Crystal & System & Method & Remark & Result \\
\hline
amorphous In-Ga-Zn-O (In:Ga:Zn = 1:3:6) & Zn atom (bonded to 4 O; 3.08 Å from the defect) at an O vacancy with one H 2.3 Å away (charge -1; as H on metal; the missing O was bonded to 1 Ga and 3 Zn; the metals nearest to the vacant site are Ga at 1.5 Å, Zn at 1.7 Å, Zn at 1.7 Å, Zn at 2.6 Å and In at 3.4 Å) & LAK on r²SCAN geometries & such values missed their lab check; a learned potential made the glass; metals trap two of the electrons, and in HSE06 such forms are almost never as stable as charge +1 & nuclear quadrupole coupling constant C_Q of ⁶⁷Zn 9.0 MHz \\
amorphous oxide of In and Zn in the atomic ratio 1:5 & Zn atom (bonded to 4 O; 3.47 Å from the defect) at interstitial H (charge -1; as H on metal; nearest metals Zn at 1.7 Å, In at 1.9 Å, In at 2.8 Å, Zn at 2.8 Å and Zn at 2.9 Å) & HSE06 on r²SCAN geometries & such values missed their lab check; a learned potential made the glass; usually not the lowest form at this charge & nuclear quadrupole coupling constant C_Q of ⁶⁷Zn 26.9 MHz \\
amorphous In-Zn oxide (In:Zn = 2:1) & Zn atom (bonded to 5 O; 2.36 Å from the defect) at interstitial H (charge -1; as a hydroxyl; nearest metals Zn at 2.1 Å, Zn at 2.4 Å, In at 2.7 Å, In at 2.8 Å and In at 2.9 Å) & r²SCAN & such values missed their lab check; a learned potential made the glass; it may ionize in a larger cell; metals trap two of the electrons, and in HSE06 such forms are almost never as stable as charge +1 & nuclear quadrupole coupling constant C_Q of ⁶⁷Zn 20.1 MHz; η$_{Q}$ 0.26 \\
amorphous In-Ga-Zn oxide (In:Ga:Zn = 1:1:2) & Zn atom (bonded to 4 O; to 5 O without the defect; 3.64 Å from the defect) at an O vacancy with one H 3.7 Å away (charge -1; as H on metal; the missing O was bonded to 2 Ga and 1 Zn; the metals nearest to the vacant site are Zn at 1.4 Å, In at 1.9 Å, Zn at 2.3 Å, Ga at 3.0 Å and Zn at 3.3 Å) & HSE06 on r²SCAN geometries & such values missed their lab check; a learned potential made the glass; metals trap two of the electrons, and in HSE06 such forms are almost never as stable as charge +1 & nuclear quadrupole coupling constant C_Q of ⁶⁷Zn -19.9 MHz \\
amorphous oxide of Ga and Zn in the atomic ratio 2:1 & Zn atom (bonded to 5 O; to 6 O without the defect; 3.55 Å from the defect) at interstitial H (charge +1; as a hydroxyl; nearest metals Ga at 2.4 Å, Ga at 2.5 Å, Zn at 2.5 Å, Ga at 2.6 Å and Ga at 3.4 Å) & LAK on r²SCAN geometries & such values missed their lab check; a learned potential made the glass; includes a lasting rearrangement of the glass & nuclear quadrupole coupling constant C_Q of ⁶⁷Zn -21.2 MHz \\
amorphous In-Ga-Zn oxide (In:Ga:Zn = 1:1:4) & Zn atom (bonded to 4 O; 3.71 Å from the defect) at an O vacancy with one H 3.6 Å away (charge -1; as H on metal; the missing O was bonded to 2 In and 2 Zn; the metals nearest to the vacant site are In at 1.8 Å, In at 2.1 Å, Zn at 2.3 Å, Zn at 2.4 Å and In at 3.5 Å) & HSE06 on r²SCAN geometries & such values missed their lab check; a learned potential made the glass; it may ionize in a larger cell; metals trap two of the electrons, and in HSE06 such forms are almost never as stable as charge +1 & nuclear quadrupole coupling constant C_Q of ⁶⁷Zn 27.9 MHz \\
amorphous oxide of Ga and Zn in the atomic ratio 1:2 & Zn atom (bonded to 4 O; 3.83 Å from the defect) at an O vacancy holding one H (charge +1; as H on metal; the missing O was bonded to 3 Ga; nearest metals Ga at 1.8 Å, Ga at 1.9 Å, Ga at 2.5 Å, Zn at 3.4 Å and Zn at 3.6 Å) & HSE06 on r²SCAN geometries & such values missed their lab check; a learned potential made the glass; includes a lasting rearrangement of the glass & nuclear quadrupole coupling constant C_Q of ⁶⁷Zn 28.2 MHz \\
amorphous In-Ga-Zn-O (In:Ga:Zn = 1:4:1) & Zn atom (bonded to 5 O; 2.60 Å from the defect) at an O vacancy holding one H (charge +1; as H on metal; the missing O was bonded to 3 Ga and 1 Zn; nearest metals Ga at 1.8 Å, Ga at 2.0 Å, Ga at 2.4 Å, Zn at 2.6 Å and Ga at 3.6 Å) & r²SCAN & such values missed their lab check; a learned potential made the glass & nuclear quadrupole coupling constant C_Q of ⁶⁷Zn -30.5 MHz; η$_{Q}$ 0.60 \\
amorphous In-Zn oxide (In:Zn = 1:1) & Zn atom (bonded to 6 O at 2.05 to 2.25 Å), defect-free, quenched sample 6 & r²SCAN & such values missed their lab check; a learned potential made the glass & nuclear quadrupole coupling constant C_Q of ⁶⁷Zn -7.4 MHz; η$_{Q}$ 0.76 \\
amorphous oxide of In and Zn in the atomic ratio 1:2 & Zn atom (bonded to 4 O at 1.92 to 1.98 Å), defect-free, melt-quenched sample 3 & r²SCAN & such values missed their lab check; a learned potential made the glass & nuclear quadrupole coupling constant C_Q of ⁶⁷Zn 17.6 MHz; η$_{Q}$ 0.39 \\
amorphous oxide of In and Zn in the atomic ratio 1:3 & Zn atom (bonded to 4 O; 3.54 Å from the defect) at interstitial H (charge -1; as H on metal; nearest metals Zn at 1.6 Å, In at 1.9 Å, Zn at 2.4 Å, Zn at 3.1 Å and Zn at 3.4 Å) & r²SCAN & such values missed their lab check; a learned potential made the glass; usually not the lowest form at this charge & nuclear quadrupole coupling constant C_Q of ⁶⁷Zn 27.5 MHz; η$_{Q}$ 0.77 \\
amorphous oxide of Ga and Zn in the atomic ratio 1:5 & Zn atom (bonded to 4 O at 1.95 to 2.02 Å), defect-free, melt-quenched sample 4 & r²SCAN & such values missed their lab check; a learned potential made the glass & nuclear quadrupole coupling constant C_Q of ⁶⁷Zn 15.9 MHz; η$_{Q}$ 0.45 \\
amorphous In-Ga-Zn-O (In:Ga:Zn = 2:1:3) & Zn atom (bonded to 4 O; 3.33 Å from the defect) at an O vacancy holding two H (charge 0; as two H on metals; the missing O was bonded to 4 In; nearest metals In at 2.2 Å, In at 2.3 Å, In at 2.4 Å, In at 2.8 Å and Zn at 3.0 Å) & LAK on r²SCAN geometries & such values missed their lab check; a learned potential made the glass & nuclear quadrupole coupling constant C_Q of ⁶⁷Zn 19.5 MHz \\
amorphous oxide of Ga and Zn in the atomic ratio 1:1 & Zn atom (bonded to 4 O; 3.36 Å from the defect) at interstitial H (charge +1; as a hydroxyl; nearest metals Ga at 2.4 Å, Zn at 2.6 Å, Ga at 3.2 Å, Zn at 3.4 Å and Zn at 3.6 Å) & r²SCAN & such values missed their lab check; a learned potential made the glass; includes a lasting rearrangement of the glass & nuclear quadrupole coupling constant C_Q of ⁶⁷Zn 20.3 MHz; η$_{Q}$ 0.55 \\
amorphous In-Ga-Zn-O (In:Ga:Zn = 2:1:2) & Zn atom (bonded to 4 O at 1.92 to 2.04 Å), defect-free, melt-quenched sample 5 & r²SCAN & such values missed their lab check; a learned potential made the glass & nuclear quadrupole coupling constant C_Q of ⁶⁷Zn 20.5 MHz; η$_{Q}$ 0.71 \\
amorphous In-Ga-Zn-O (In:Ga:Zn = 3:1:1) & Zn atom (bonded to 4 O at 1.96 to 2.12 Å), defect-free, melt-quenched sample 8 & r²SCAN & such values missed their lab check; a learned potential made the glass; the sign means little, as η is near 1 & nuclear quadrupole coupling constant C_Q of ⁶⁷Zn 17.7 MHz; η$_{Q}$ 0.94 \\
amorphous In-Ga-Zn-O (In:Ga:Zn = 5:1:6) & Zn atom (bonded to 4 O; to 5 O without the defect; 2.57 Å from the defect) at an O vacancy (charge 0; the missing O was bonded to 2 In and 2 Zn; nearest metals In at 1.8 Å, In at 1.9 Å, Zn at 2.0 Å, Zn at 2.6 Å and Ga at 3.7 Å) & r²SCAN & such values missed their lab check; a learned potential made the glass & nuclear quadrupole coupling constant C_Q of ⁶⁷Zn 13.7 MHz; η$_{Q}$ 0.77 \\
amorphous In-Ga-Zn-O (In:Ga:Zn = 3:2:1) & Zn atom (bonded to 5 O at 1.98 to 2.29 Å), defect-free, melt-quenched sample 5 & r²SCAN & such values missed their lab check; a learned potential made the glass & nuclear quadrupole coupling constant C_Q of ⁶⁷Zn -12.2 MHz; η$_{Q}$ 0.75 \\
amorphous In-Ga-Zn-O (In:Ga:Zn = 1:2:1) & Zn atom (neighbours O at 2.04, 2.04, 2.04 and 2.39 Å; H at 1.64 Å; nearest metal Ga at 2.92 Å; 1.64 Å from the defect) at an O vacancy holding one H (charge -1; as H on metal; the missing O was bonded to 1 In, 1 Ga and 1 Zn; nearest metals Ga at 1.6 Å, Zn at 1.7 Å, In at 2.5 Å, Zn at 3.2 Å and Ga at 3.2 Å) & HSE06 on r²SCAN geometries & such values missed their lab check; a learned potential made the glass; metals trap two of the electrons, and in HSE06 such forms are almost never as stable as charge +1 & nuclear quadrupole coupling constant C_Q of ⁶⁷Zn -16.1 MHz; η$_{Q}$ 0.38 \\
InGaZnO$_{4}$ (amorphous) & Zn atom (bonded to 5 O; 3.08 Å from the defect) at an O vacancy with one H 2.3 Å away (charge +1; as H on metal; the missing O was bonded to 1 In, 1 Ga and 2 Zn; the metals nearest to the vacant site are Ga at 2.0 Å, Zn at 2.2 Å, Zn at 2.4 Å, In at 3.0 Å and Ga at 3.1 Å) & LAK on r²SCAN geometries & such values missed their lab check; a learned potential made the glass; the sign means little, as η is near 1 & nuclear quadrupole coupling constant C_Q of ⁶⁷Zn -14.6 MHz \\
amorphous In-Ga-Zn-O (In:Ga:Zn = 5:1:3) & Zn atom (neighbours O at 1.99, 2.03, 2.04 and 2.21 Å; H at 1.66 Å; nearest metal In at 2.99 Å; 1.66 Å from the defect) at an O vacancy holding one H (charge -1; as H on metal; the missing O was bonded to 3 In and 1 Zn; nearest metals In at 1.6 Å, In at 2.0 Å, Zn at 2.1 Å, In at 2.7 Å and In at 3.4 Å) & r²SCAN & such values missed their lab check; a learned potential made the glass; it may ionize in a larger cell; metals trap two of the electrons, and in HSE06 such forms are almost never as stable as charge +1 & nuclear quadrupole coupling constant C_Q of ⁶⁷Zn 12.9 MHz; η$_{Q}$ 0.42 \\
amorphous In-Ga-Zn-O (In:Ga:Zn = 2:3:1) & Zn atom (bonded to 4 O; 3.24 Å from the defect) at an O vacancy (charge +2; the missing O was bonded to 2 Ga and 1 Zn; nearest metals Zn at 2.2 Å, In at 2.5 Å, Ga at 2.7 Å, Ga at 3.0 Å and Zn at 3.2 Å) & HSE06 on r²SCAN geometries & such values missed their lab check; a learned potential made the glass & nuclear quadrupole coupling constant C_Q of ⁶⁷Zn -26.1 MHz \\